Computed values

At the RPBE on r²SCAN+rVV10 geometries level, Co adatom on a free-standing 1H-MoSe2 monolayer with two neighbouring V_Se2 column vacancies, top and bottom Se missing in each (remark: not checked against measurements; assumes that the spin changes freely; leaving the opening costs more) shows a barrier to cross the sheet from its landing position of 1.44 eV and an activation energy for penetration of the sheet from its lowest-energy site of 1.56 eV. According to r²SCAN-D4/SMD//B3LYP-D4, the Si–Cl cleavage reaction of SiCl(OH)2-Cl with HF2⁻ in water (explicit solvation by 3 further H2O, 1 mol dm⁻³ etchant, by an associative mechanism) (remark: this method missed its lab check; the change with temperature is unreliable) has a log10 of the Eyring rate constant per bond (s⁻¹) at 80 °C and 1 M etchant of 7.4. At the harmonic transition-state theory on optB88-vdW//rev-vdW-DF2 level, the reaction Ru(PF2)(PF3)2* → Ru(PF3)2* + PF2* on Ru(0001) (remark: the same calculation in rev-vdW-DF2 missed its lab check on barriers) shows a log10 of the forward rate constant in s⁻¹ at 200 °C of 5.1, a log10 of the forward rate constant in s⁻¹ at 300 °C of 6.3, a log10 of the forward rate constant in s⁻¹ at 400 °C of 7.2 and a log10 of the backward rate constant in site⁻¹ s⁻¹ at 300 °C and unit coverages of 8.7. According to LAK on r²SCAN geometries, an O atom (bonded to 3 Ga; 3.29 Å from the defect) at interstitial H (charge +1; as a hydroxyl; nearest metals Ga at 2.5 Å, Ga at 2.6 Å, Ga at 2.6 Å, Ga at 3.2 Å and Ga at 3.3 Å) in amorphous Ga2O3 (remark: such values missed their lab check; a learned potential made the glass; the sign means little, as η is near 1) has a nuclear quadrupole coupling constant C_Q of ¹⁷O of 4.31 MHz. According to PBEsol, a (001)-oriented rock-salt MgO/BeO superlattice (4 and 2 cation planes in turn, stress-free, space group Pmn21, pseudocubic axes a ≤ b, single domain at 0 K and fixed strain) (remark: not checked against measurements; the rock-salt cell is probably only metastable; r2SCAN+rVV10 misses the rise in permittivity seen in real (Be,Mg)O films) has a minimum eigenvalue of the total (electronic + ionic) dielectric tensor of 10.8, an intermediate principal static dielectric constant of 11.3 and a largest principal static dielectric constant of 11.9. At the LDA level, orthorhombic LaYO3 shows an ε(0) (at 0 K) of 38. According to LAK on r²SCAN geometries, an O atom (bonded to 3 In and 2 Zn; to 2 In and 2 Zn without the defect; 3.94 Å from the defect) at interstitial H (charge +1; as a hydroxyl; nearest metals Zn at 2.3 Å, In at 2.5 Å, Zn at 2.7 Å, Zn at 2.7 Å and Zn at 2.8 Å) in amorphous oxide of In and Zn in the atomic ratio 1:3 (remark: such values missed their lab check; a learned potential made the glass; includes a lasting rearrangement of the glass) has a nuclear quadrupole coupling constant C_Q of ¹⁷O of -1.40 MHz. At the HSE06 level, a dangling bond on an N atom bonded to three Ga, near SiO2/polar-GaN interfaces (1.0 Å into the GaN from interface 2, the N face, (000-1), of GaN against SiO2, total charge 0, reaction: N• + H2 → N-H + H) (remark: one path at one site in one model; the reactants have a lower arrangement; the products have a lower arrangement; not checked against measurements) shows a reaction energy of -0.63 eV. At the PBE0-D3(BJ)/SMD//B3LYP-D4 with no outer waters and a literature proton hydration energy level, the reaction [Hg(OH)(H2O)2]⁺(aq) ⇌ [Hg(OH)2(H2O)](aq) + H⁺(aq) (remark: the same calculation in ωB97M-V/SMD missed its lab check; the method's mean absolute error on like measurements is 4.1 log units) shows a pK_a at 25 °C of -1.0. At the PBE0-D3(BJ)//ωB97X-D3(BJ) level, gaseous ZrCl3(dmp) (name: trichloro(3-dimethylaminopropyl)zirconium) (remark: not checked against measurements) shows an ionisation energy (vertical) of 8.95 eV, an adiabatic ionization potential of 7.78 eV, a vertical electron affinity (VEA) of 0.36 eV, an adiabatic electron affinity EA_ad of 0.80 eV and an anion vertical detachment energy of 1.18 eV. At the HSE06 level, a V_Ge center in argutite (GeO2) (charge -1, spin 1/2, about Cs symmetry, nucleus: Ge with 6 O at 1.73 to 2.03 Å, 2.86 Å from the atom with the most spin) (remark: the state is in doubt; the isotropic part lacks core polarization) shows a principal HFCC A(⁷³Ge), smallest in magnitude of 3.34 MHz, a principal HFCC A(⁷³Ge), intermediate in magnitude of 3.45 MHz and a principal component of A(⁷³Ge) with the largest absolute value of 3.78 MHz. At the CCSD(T)//ωB97X-D3(BJ) level, the gas-phase dissociative electron attachment e⁻ + IrMeF3 → IrMeF2 + F⁻ (remark: not checked against measurements; a ground state's spin is unsure) shows a thermodynamic threshold energy at 0 K of -0.70 eV. According to r²SCAN on HSE06 geometries, a Ga_As center in GaAs (net charge +1, spin state S = 3/2, defect symmetry ~Td) (remark: the ground state is unsure) has a total spin population on the As atoms of 1.19 electrons and a total spin population on the Ga atoms of 1.81 electrons. According to r²SCAN+rVV10//rev-vdW-DF2, the reaction H2* → 2 H* on Ni-terminated δ-Ni2Si(100) (axes b < a < c) (remark: not checked against measurements) has a ΔE_rxn (species adsorbed separately) of 0.05 eV. At the r2SCAN level, Si (Fd-3m) doped with 1.85 at.% substitutional N (9.2×10²⁰ cm⁻³) (periodic impurity array (q = 0), undoped r2SCAN latt. params., site sym. 3m, w/o SOC) (remark: not checked against measurements; another form is close in energy, and other methods may prefer it) shows a ΔE on doping (lowest sublevel of the split CB edge, majority spin) of -0.039 eV, a spectral weight of the lowest CBM-derived majority-spin level of 73 %, a doping-induced shift of the second-lowest sublevel of the split conduction band edge (majority spin) of 0.397 eV and a spectral weight of the second-lowest level into which the conduction band edge splits (majority spin) of 18 %. At the r²SCAN-D4//ωB97X-D3(BJ) level, the gas-phase silylation Ru(CH3)Cp(CO)2 + SiH4 → Ru(SiH3)(CH3)(CO)2 + CpH (remark: not checked against measurements) shows a H(products) − H(reactants) at 298 K of 170.2 kJ/mol. According to RPBE//rev-vdW-DF2, SiH4* dissociation to SiH3* + H* over Cl-precovered (10.3 nm⁻²), Si-terminated C54-TiSi2(111) (supercell area of 1.36 nm²) (remark: the layer has a lower arrangement that the search missed; the surface itself rearranges; counts from the reactant's rearranged layer; the top may be too high, as its layer is in a higher form than the reactant's; may include a further rebuilding of the surface; the clean surface's value is doubtful; it binds differently on the clean surface) has a transition-state energy relative to that on the clean surface, both referenced to the gas phase of 1.87 eV. At the HSE06-D3//r²SCAN+rVV10 level, HfCl4 adsorbed on amorphous Ta2O5 with 4.7 OH per nm² (coverage 0.79 per nm², intact) (remark: not checked against measurements; distant slab atoms move, so it may depend on the cell's size; one small patch, and a learned potential made the glass; the surface is metastable, as it has a lower form) shows an adsorption energy (negative if bound) of -2.34 eV. According to HISS, Cl on O's site in amorphous In-Ga-Zn oxide (In:Ga:Zn = 1:3:2) (mean over sites, Fermi level at the conduction band minimum, against ½Cl2 and ½O2) (remark: a learned potential made the glass; not checked against measurements) has a formation energy of the defect in the +1 charge state of 3.06 eV. At the one-shot HSE06 on r²SCAN+rVV10 orbitals and geometries level, a freestanding Hf0.5Zr0.5O2 membrane with (101) faces and 5 cation layers, derived from the tetragonal P42/nmc polymorph (indexed using lattice parameters 3.6, 3.6 and 5.2 Å, alternating planes of hafnium and zirconium, uptake of 1 NH3 per 45 Å² cell on each face) (remark: not checked against measurements; it may have no barrier to the lower form; sensitive to the arrangement of H; only metastable; the k-mesh can miss a band edge) shows an electron affinity E_ea of the termination with the higher vacuum energy, using the bulk conduction band edge of 0.97 eV and an EA (bulk band edge, lower-vacuum-level surface) of 0.77 eV. At the B3LYP-D4/C-PCM with no outer waters level, In(CH5N)(H2O)5³⁺ (aq) (octahedral, singlet, ligand bound by 1 amine N; ligand, in any protonation state: methylamine) shows a max. harmonic vib. freq. of 3794 cm^-1. According to r2SCAN, an O atom (bonded to 4 In; 2.79 Å from the defect) at interstitial H (charge +1; as a hydroxyl; nearest metals In at 2.5 Å, In at 2.6 Å, In at 2.7 Å, In at 2.7 Å and In at 2.7 Å) in In2O3 in the amorphous phase (remark: not checked against measurements; a learned potential made the glass; without the cell's charged background, about 0.2 eV higher per unit of positive charge; with the core hole its sign may differ) has an initial-state oxygen 1s core-electron binding energy minus its mean value in the film without defects of 0.07 eV and an O 1s BE shift (initial state only, same atom, defective minus pristine) of 0.08 eV. According to r²SCAN ΔSCF on HSE06 geometries, an O atom (bonded to 3 Al at 1.78 to 1.94 Å; 3.5 Å from the defect's centre; 3.7 Å into the amorphous Al2O3 from the interface) at an O vacancy (charge 0; 4.4 Å into the amorphous Al2O3 from the interface) in a stack of amorphous Al2O3 on an amorphous SiO2 substrate (remark: atoms' shifts narrowly missed their lab check; one small model of the interface; includes a wider rearrangement of the stack; atoms move off their sites) has an O 1s BE shift vs. the same atom without the defect of 0.15 eV. At the r²SCAN-D4//ωB97X-D3(BJ) level, the gas-phase dissociation Ni(C2H4)(CO)3 → Ni(C2H4)(CO)2 + CO (remark: not checked against measurements) shows a bond dissociation energy (BDE) at 0 K of 0.95 eV. According to RPBE, the hop of a host Al atom into an adjacent Al vacancy in Al5Mo in R-3c (migration from Al site 12c to Al site 18e, 2.71 Å apart, Δr = (0.34, 0, 0.08) in reduced coordinates) (remark: not checked against measurements) has a migration energy E_m of 0.60 eV and a migration energy of the reverse jump, E_m,rev of 0.42 eV. According to r2SCAN, a free-standing [111] nanowire (d = 0.49 nm) of Ta in Im-3m (3 atoms/cell, 300 K, I ∥ wire axis) (remark: not checked against measurements; magnetic here, unlike the bulk, perhaps spuriously; functionals differ widely on its moments; another spin state competes) has a ballistic conductance of 3.50 G₀, a G_ballistic/A of 1.43 ×10¹⁵ S/m², a ballistic conductance per unit area relative to bulk of 0.838, a (σ/τ)/(σ/τ)_bulk at equal constant τ of 0.906 and a relative contribution of the majority spin channel to the total ballistic conductance of 57 %. According to PBEsol, wurtzite GaN with 16.7% Mg and 16.7% Zr on the cation sublattice ((0001)-oriented film at +2% biaxial strain, single Ga32Mg8Zr8N48 special quasirandom structure) (remark: not checked against measurements) has a piezoelectrically stiffened longitudinal sound velocity along the c axis of 6.61 km s⁻¹. According to r2SCAN, MgO in Fm-3m (shear plane (110), shear direction [001], remaining stresses zero) has a Mg-O bond length (most elongated bond of this type) under a shear strain of 0% of 2.098 Å, a Mg-O bond length (most elongated bond of this type) under a shear strain of 1.4% of 2.098 Å, a Mg-O bond length (most elongated bond of this type) under a shear strain of 3.5% of 2.098 Å, a Mg-O bond length (most elongated bond of this type) under a shear strain of 7% of 2.101 Å, a Mg-O bond length (most elongated bond of this type) under a shear strain of 10.5% of 2.106 Å and a Mg-O bond length (most elongated bond of this type) under a shear strain of 14% of 2.113 Å. At the DLPNO-CCSD(T)/CBS//B3LYP-D4 plus ωB97M-V/SMD solvation level, the aqueous oxidation of the Si-Si bond of SiH2(OH)-SiH2F (a cluster model of silicon) by HO2⁻ (3 further explicit waters, etchant at 1 mol/L, multistep oxidation) (remark: this method missed its lab check; the change with temperature is unreliable) shows a log10 of the Eyring rate constant per bond (s⁻¹) at 80 °C and 1 M etchant of 8.3. At the scalar-relativistic r²SCAN level, an isolated system of one neutral tantalum atom and one neutral gold atom (zero of energy at infinitely separated atoms, lowest electronic state obtained) (remark: not checked against measurements) shows an interaction energy ΔE_int at 0.45 Å of 7607.0 eV, an interaction energy ΔE_int at 0.5 Å of 5344.1 eV, an interaction energy ΔE_int at 0.6 Å of 2708.2 eV, an interaction energy ΔE_int at 0.7 Å of 1485.2 eV, an interaction energy ΔE_int at 0.8 Å of 850.6 eV and an interaction energy ΔE_int at 0.9 Å of 502.0 eV. At the scalar-relativistic MP2 level, an isolated pair of neutral Li and Be atoms (lowest electronic state found, relative to the separate atoms) (remark: not checked against measurements) shows an interaction energy ΔE_int at 0.05 Å of 2667.4 eV, an interaction energy ΔE_int at 0.07 Å of 1733.9 eV, an interaction energy ΔE_int at 0.1 Å of 1069.9 eV, an interaction energy ΔE_int at 0.125 Å of 779.2 eV, an interaction energy ΔE_int at 0.15 Å of 596.2 eV and an interaction energy ΔE_int at 0.2 Å of 382.4 eV. According to r2SCAN, C at the Ru(0001)/TiN(111) coincidence interface with Ti-terminated TiN (one impurity atom per 1.01 nm², near-coincidence match of 16:13 surface cells, in-plane rotation 13.9°, misfit accommodated by straining TiN 0.3% and 0.3%) (remark: not checked against measurements; an idealized interface, with no sites tried inside the TiN; the conductor would break within itself first) has a fracture-surface segregation energy of an interstitial solute relative to bulk Ru, solute on the TiN side (negative if bound) of -1.70 eV.